r2SCAN meta-GGA run on rhombohedral Ti6Ru6OsAl (No. 148), (21-30) face finished: work function φ = 3.86 eV
r2SCAN meta-GGA run on monoclinic Mg6Ti9N16 (No. 10) finished: shear modulus = 138 GPa, Young's modulus of elasticity = 337 GPa
r²SCAN+rVV10 run on Cu6C5N (P3m1) finished: maximum local magnetic moment = 0.07 μ_B, saturation magnetic polarisation J_s = 0.02 T, modulus of the electron spin polarization P(E_F) = 29 %, energy by which FM order is favored over the best competing order = 4.4 meV per magnetic atom
r2SCAN meta-GGA run on monoclinic Zr8Hg5C6 (No. 10) finished: formation energy per atom = -0.71 eV atom⁻¹
r²SCANh run on Cd27Be6Ga2S35 (P1) finished: theoretical E_g (with SOC) = 0.95 eV, density = 4.52 g cm⁻³, energy relative to the most stable decomposition products = 52 meV per atom
r2SCAN meta-GGA run on tetragonal TaNb4S4 (No. 87), (310) face finished: work function φ = 3.80 eV
HSE06+D3 run on BaAgCuTe2 (Pnma) finished: theoretical energy gap = 1.36 eV
r2SCAN meta-GGA run on Ni4Al7Se2 (R-3m) finished: density = 4.50 g cm⁻³, energy relative to the most stable decomposition products = 116 meV per atom, cohesive energy = 4.38 eV atom⁻¹, N(E_F) = 0.29 per eV per atom
r2SCAN meta-GGA run on V7Mn6Fe2 (I4/mmm) finished: bulk modulus K = 102 GPa
r2SCAN meta-GGA run on Au9Ti24N16 (Cm), (001) surface finished: surface energy = 0.99 J/m^2
HSEsol run on monoclinic Ba24Sb7(BO3)8F (No. 8) finished: density = 5.05 g cm⁻³
r2SCAN meta-GGA run on Ba3IrC (Pmmm) (remark: the magnetic order is undecided) finished: maximum local magnetic moment = 0.12 μ_B, saturation magnetic polarisation J_s = 0.06 T, modulus of the electron spin polarization P(E_F) = 1 %